First-principles data

Within PET-OMAD-S+D3(BJ) (machine-learned potential), GaHg$_{2}$RbTe$_{4}$ in I222, #23 (remark: doubtful: it relaxed to a cell whose proportions differ from the given one's by over 8%) is found to have a formation energy of -0.3 eV/atom.